formula & case & theory & remark & transition-state energy (relative to the separated reactants) [eV] & activation barrier (from the adsorbed state) [eV] & reaction energy (from the separated reactants to the adsorbed products) [eV] \\
\hline
a-SiO2 (4.1 OH/nm²) & reaction [C5H7O2]* + MoO2Cl2 → Cl* + [C5H7O2]MoO2Cl* at a full inhibitor layer of acetylacetone (enol) (bound by Hacac → C5H7O2* + H*; 0.7 per nm²), cell footprint 1.45 nm² & HSE06-D3(BJ)//r2SCAN+rVV10 & not checked against measurements; one patch of a glass that a learned potential made; the slab has a lower form & 0.45 & 1.53 & 0.40 \\